Formula  Space group  Functional  Shear modulus [GPa]  Young's modulus of elasticity [GPa]
SrAuBi  P-6m2  r²SCAN  17  44
ScCo2B2  I4/mmm  r²SCAN  139  334